{"formula": "Ag3 In1 Y4", "sg": "R-3m, rhombohedral", "xc": "DFT-r2SCAN", "volume [Å^3/atom]": 25}
{"formula": "orthorhombic perovskite praseodymium gallate", "xc": "DFT-r2SCAN", "remark": "4f levels left out", "computed energy gap [eV]": 4.4}
{"formula": "Ce1 Ga3 Mg1", "sg": "I-4m2, tetragonal", "xc": "r2SCAN+rVV10", "ρ_calc [g/cm^3]": 6.09, "decomposition energy (negative if stable) [meV/atom]": 2, "cohesive energy of the solid [eV/atom]": 3.56, "density of states at the Fermi level [per eV per atom]": 0.47}
{"formula": "Ca2 O7 Sr1 Ti2(100) slab", "sg": "Cmc21, orthorhombic", "xc": "DFT-r2SCAN", "ionization potential (IP) [eV]": 4.7}
{"formula": "ordered Sr0.8Ca0.2O", "sg": "R-3m, rhombohedral", "xc": "DFT-HSE06", "computed smallest direct band-gap energy Eg,dir [eV]": 4.98, "computed electronic band gap Eg with SOC included [eV]": 4.80}
{"formula": "Au2 Ba1 Ge1 Se4", "sg": "C2221, orthorhombic", "xc": "DFT-HSE06", "computed energy gap [eV]": 1.3}
{"formula": "CaNiAl9", "sg": "P63/mmc", "case": "(11-22) surface, no spin", "xc": "DFT-r2SCAN", "work function [eV]": 4.0}
{"formula": "O48 Pb15 Sb8 Sn1 Tm8(011) slab", "sg": "P1, triclinic", "xc": "DFT-r2SCAN", "surface energy per unit area [J/m²]": 0.8}